DFT results

When the (100) face of Ti<sub>3</sub>Ta (Imm2) (5.6 Å film) is calculated with r²SCAN, the mean NN distance is 2.690 Å, the z<sub>max</sub> − z<sub>min</sub> of the slab's atomic positions is 4.398 Å and the closest atom–atom distance is 2.621 Å.
When a nanosheet of HfMoSn<sub>3</sub>Se<sub>10</sub> (Cm) (1 layer) is calculated with r²SCAN+rVV10, the mean NN distance is 2.635 Å, the distance between the outermost atomic planes is 3.564 Å, the lattice constant a is 3.706 Å and the lattice constant b is 32.64 Å.
We ran r²SCAN on the (010) face of Ba<sub>3</sub>SnCl<sub>2</sub> (Immm) (9.9 Å film) and found that its mean NN distance is 3.295 Å, its z<sub>max</sub> − z<sub>min</sub> of the slab's atomic positions is 6.748 Å and its closest atom–atom distance is 3.226 Å.
We ran GGA-PBEsol on the (010) face of NbCoAs (Pnma) (3.7 Å film) and found that its mean NN distance is 2.384 Å, its z<sub>max</sub> − z<sub>min</sub> of the slab's atomic positions is 2.710 Å and its closest atom–atom distance is 2.369 Å.
When a (100)-oriented film of BeZn<sub>2</sub>Te<sub>3</sub> (about 8 Å thick ({110} on the underlying cubic axes), with S for the outermost Te) is calculated with GGA-PBEsol, the mean NN distance is 2.264 Å, the distance between the outermost atomic planes is 5.757 Å and the substituent–host nearest-neighbor distance in the film is 2.039 Å.
We ran GGA-PBEsol on the (010) face of Ba<sub>2</sub>Au<sub>6</sub>AgZn (C2/m) (13.8 Å film) and found that its mean NN distance is 2.680 Å, its z<sub>max</sub> − z<sub>min</sub> of the slab's atomic positions is 12.71 Å and its closest atom–atom distance is 2.478 Å.
We ran r²SCAN on the (100) face of LaIr<sub>2</sub>Ga<sub>2</sub> (P4/nmm) (6.4 Å film) and found that its mean NN distance is 2.571 Å, its z<sub>max</sub> − z<sub>min</sub> of the slab's atomic positions is 4.891 Å and its closest atom–atom distance is 2.427 Å.
We ran HSE on the (11-20) face of KZnSb (P-6m2) (4.5 Å film) and found that its mean NN distance is 2.788 Å, its z<sub>max</sub> − z<sub>min</sub> of the slab's atomic positions is 2.917 Å and its closest atom–atom distance is 2.499 Å.
We ran r²SCAN+D3(BJ) on a nanosheet of Sn<sub>3</sub>S<sub>4</sub>Se<sub>2</sub> (C2/m) (2 layers) and found that its mean NN distance is 2.594 Å, its distance between the outermost atomic planes is 9.332 Å and its mean layer spacing is 6.088 Å.
When the (100) surface of TiTaNb (I4mm) (8.2 Å film) is calculated with r²SCAN, the mean NN distance is 2.744 Å, the z<sub>max</sub> − z<sub>min</sub> of the slab's atomic positions is 6.409 Å and the closest atom–atom distance is 2.693 Å.
We ran r²SCAN+D3(BJ) on a nanosheet of MoReSe<sub>4</sub> (Cm) (1 layer) and found that its mean NN distance is 2.508 Å, its distance between the outermost atomic planes is 3.539 Å, its lattice constant a is 3.235 Å and its lattice constant b is 5.767 Å.
We ran r²SCAN on the (100) surface of WNi3 (I4/mmm) (5.3 Å film) and found that its mean NN distance is 2.452 Å, its z<sub>max</sub> − z<sub>min</sub> of the slab's atomic positions is 3.537 Å and its closest atom–atom distance is 2.430 Å.
We ran r²SCAN on the (100) surface of W2NiP3 (C2/m) (12.1 Å film) and found that its mean NN distance is 2.339 Å, its z<sub>max</sub> − z<sub>min</sub> of the slab's atomic positions is 10.84 Å and its closest atom–atom distance is 2.270 Å.
When the (100) face of V<sub>2</sub>Co<sub>2</sub>Au (P4/mbm) (6.8 Å film) is calculated with GGA-PBEsol, the mean NN distance is 2.413 Å, the z<sub>max</sub> − z<sub>min</sub> of the slab's atomic positions is 5.318 Å and the closest atom–atom distance is 2.325 Å.
We ran HSE on the (100) face of AcZn<sub>2</sub>VN<sub>4</sub> (I-42m) (8.0 Å film) and found that its mean NN distance is 1.949 Å, its z<sub>max</sub> − z<sub>min</sub> of the slab's atomic positions is 7.404 Å and its closest atom–atom distance is 1.783 Å.
When the (0001) face of hexagonal ZrPt<sub>3</sub> (16.2 Å film) is calculated with r²SCAN, the mean NN distance is 2.797 Å, the z<sub>max</sub> − z<sub>min</sub> of the slab's atomic positions is 13.87 Å and the closest atom–atom distance is 2.766 Å.
When the (010) face of BaAgSbSe<sub>3</sub> (P2<sub>1</sub>/m) (12.7 Å film) is calculated with GGA-PBEsol, the mean NN distance is 2.736 Å, the z<sub>max</sub> − z<sub>min</sub> of the slab's atomic positions is 11.81 Å and the closest atom–atom distance is 2.553 Å.
We ran r²SCAN on the (010) face of Sc<sub>6</sub>SiTe<sub>5</sub> (C2/m) (18.3 Å film) and found that its mean NN distance is 2.741 Å, its z<sub>max</sub> − z<sub>min</sub> of the slab's atomic positions is 16.84 Å and its closest atom–atom distance is 2.544 Å.
When a nanosheet of HfZrTa<sub>2</sub>Se<sub>8</sub> (C2/m) (1 layer) is calculated with r²SCAN+D3(BJ), the mean NN distance is 2.610 Å, the distance between the outermost atomic planes is 3.281 Å, the lattice constant a is 3.618 Å and the lattice constant b is 12.60 Å.
We ran r²SCAN on the (100) face of Cs<sub>2</sub>VOF<sub>5</sub> (I4mm) (12.4 Å film) and found that its mean NN distance is 2.081 Å, its z<sub>max</sub> − z<sub>min</sub> of the slab's atomic positions is 11.90 Å and its closest atom–atom distance is 1.625 Å.
We ran r²SCAN on the (001) face of Ta<sub>2</sub>Al (I4<sub>1</sub>/amd) (6.5 Å film) and found that its mean NN distance is 2.809 Å, its z<sub>max</sub> − z<sub>min</sub> of the slab's atomic positions is 4.311 Å and its closest atom–atom distance is 2.808 Å.
We ran r²SCAN on the (001) surface of Ti3B3N (Cmcm) (7.5 Å film) and found that its mean NN distance is 1.932 Å, its z<sub>max</sub> − z<sub>min</sub> of the slab's atomic positions is 6.153 Å and its closest atom–atom distance is 1.707 Å.
When a sheet of CuTeSeCl (P21/c) (1 layer) is calculated with HSE06+D3, the mean NN distance is 2.395 Å, the distance between the outermost atomic planes is 2.909 Å, the lattice constant a is 4.981 Å and the lattice constant b is 7.827 Å.
When the (001) face of IrAl<sub>3</sub> (Cmcm) (12.7 Å film) is calculated with r²SCAN, the mean NN distance is 2.548 Å, the z<sub>max</sub> − z<sub>min</sub> of the slab's atomic positions is 12.06 Å and the closest atom–atom distance is 2.527 Å.
When the (110) face of MgSc<sub>4</sub>Ag<sub>5</sub> (P4/mmm) (9.4 Å film) is calculated with r²SCAN, the mean NN distance is 2.851 Å, the z<sub>max</sub> − z<sub>min</sub> of the slab's atomic positions is 7.240 Å and the closest atom–atom distance is 2.809 Å.
When the (110) face of TiAu<sub>2</sub>Al (P4/mmm) (8.6 Å film) is calculated with r²SCAN, the mean NN distance is 2.697 Å, the z<sub>max</sub> − z<sub>min</sub> of the slab's atomic positions is 6.669 Å and the closest atom–atom distance is 2.630 Å.
We ran GGA-PBEsol on a (110)-oriented film of SrMgLaIn (about 14 Å thick, with Hg for the outermost In) and found that its mean NN distance is 3.292 Å, its distance between the outermost atomic planes is 11.41 Å and its substituent–host nearest-neighbor distance in the film is 3.184 Å.
We ran r²SCAN on the (100) face of Nb<sub>2</sub>Cu (P4/nmm) (8.1 Å film) and found that its mean NN distance is 2.604 Å, its z<sub>max</sub> − z<sub>min</sub> of the slab's atomic positions is 6.281 Å and its closest atom–atom distance is 2.476 Å.
When the (100) face of HfCrSi (Pnma) (13.3 Å film) is calculated with r²SCAN (remark: doubtful), the mean NN distance is 2.497 Å, the z<sub>max</sub> − z<sub>min</sub> of the slab's atomic positions is 12.52 Å and the closest atom–atom distance is 2.402 Å.
We ran GGA-PBEsol on the (110) face of RhCo (P4mm) (7.4 Å film) and found that its mean NN distance is 2.432 Å, its z<sub>max</sub> − z<sub>min</sub> of the slab's atomic positions is 5.571 Å and its closest atom–atom distance is 2.309 Å.
We ran r²SCAN on the (110) surface of Ru2AgCu3 (Amm2) (4.4 Å film) and found that its mean NN distance is 2.391 Å, its z<sub>max</sub> − z<sub>min</sub> of the slab's atomic positions is 3.059 Å and its closest atom–atom distance is 2.201 Å.
When the (010) face of Al<sub>2</sub>Cu (P2<sub>1</sub>/m) (7.0 Å film) is calculated with r²SCAN, the mean NN distance is 2.561 Å, the z<sub>max</sub> − z<sub>min</sub> of the slab's atomic positions is 5.617 Å and the closest atom–atom distance is 2.498 Å.